First-principles data

* amorphous In-Ga-Zn-O (In:Ga:Zn = 2:1:3), O atom (bonded to 1 In and 3 Zn; to 1 In, 1 Ga and 2 Zn without the defect; 1.92 Å from the defect) at an O vacancy with two H 3.6 and 3.9 Å away (charge +2; as one H on metal and a hydroxyl; the missing O was bonded to 1 In and 3 Zn; the metals nearest to the vacant site are Zn at 1.7 Å, Zn at 2.2 Å, Zn at 2.2 Å, In at 2.5 Å and Zn at 3.0 Å): HSE06 on r²SCAN geometries (remark: such values missed their lab check; a learned potential made the glass) oxygen-17 quadrupolar coupling C_Q 1.65 MHz
* reaction Rh(C2H4)2(Cp)* → Rh(C2H4)(Cp)* + C2H4* on Rh(211) precovered with 11.2 H per nm², in-plane cell area 1.78 nm²: harmonic transition-state theory on rev-vdW-DF2 (remark: this method missed its lab check on clean surfaces' barriers; may be too fast, as any rise to the separated fragments isn't counted; further bonds break past the saddle) log10 γ (reaction probability per gas-phase collision with the surface, no blocking by the layer, 300 °C) 0.0
* wurtzite GaN in P63mc, S on N's site next to a vacancy of Ga, charge +1, C3v symmetry: PBEsol at r²SCAN's lattice (remark: the ground state's spin is unsure) mean S–Ga distance (defect S to 3 Ga neighbours) 2.314 angstrom
* amorphous silicon nitride with excess silicon and 13 at.% incorporated H (SiN:H, simulated as Si<sub>52</sub>N<sub>56</sub>H<sub>16</sub>), reaction Si-H + NH3 → Si-NH2 + H2 of one molecule with one Si-H bond, min. found across such bonds: r²SCAN+rVV10 (remark: barely checked against measurements; the glass is a bond-switching model; probably about 0.2 eV too low, to judge by coupled cluster on molecules) E<sub>TS</sub> (vs. free gas + empty glass) 0.71 eV
* Mg adatom at a close-packed Ag(100) step: transition-state theory on r²SCAN+rVV10 (remark: this method missed its lab check on barriers) terrace hopping rate per path at 25 °C 3.1e+06 s⁻¹, terrace hopping rate per path at 100 °C 5.4e+07 s⁻¹, terrace hopping rate per path at 250 °C 1.4e+09 s⁻¹, terrace hopping rate per path at 400 °C 8.7e+09 s⁻¹
* ZrC in Fm-3m, Sb migration by the vacancy mechanism, on Zr's site, paired with a vacancy of Zr: r2SCAN meta-GGA (remark: not checked against measurements; a lower path may be missing; activation energies built on it missed their lab check) migration energy for three-dimensional diffusion 5.14 eV, highest transition-state energy among the impurity hops, referenced to the ground-state impurity–vacancy complex 3.12 eV
* (CH3)2NNH2 adsorbed on the Mo(110) surface with 2.3 preadsorbed EtCp ligands per nm², 1.75 nm² cell: r²SCAN+rVV10//rev-vdW-DF2 (remark: the same calculation in rev-vdW-DF2 missed its lab check on clean surfaces; the clean surface's cell may differ in width) shift in adsorption energy vs. the clean surface (positive if weaker) 0.96 eV
* wet-etch step in which aqueous OH⁻ breaks the Si-Ge bond of the SiGe cluster model SiH<sub>2</sub>(GeH<sub>3</sub>)-GeH<sub>3</sub>, 1 M etchant, 6 more waters treated explicitly, associative channel: ωB97M-V/SMD//B3LYP-D4 (remark: this method missed its lab check) electronic energy of the pre-reaction complex with respect to the separated reactants -19.9 kJ/mol, electronic energy change from the separated reactants to the first transition state (forming the Si-O bond) -2.9 kJ/mol, ΔE<sub>el</sub> (separated reactants → INT1 adduct) -31.5 kJ/mol, electronic energy of the second saddle point (Si-Ge breaking) relative to the separated-reactant asymptote -5.0 kJ/mol, relative electronic energy of the second intermediate (bond cleaved, new group at the center, separated reactants set to zero) -44.4 kJ/mol, electronic energy of the third saddle point (H transfer) relative to the separated-reactant limit -22.9 kJ/mol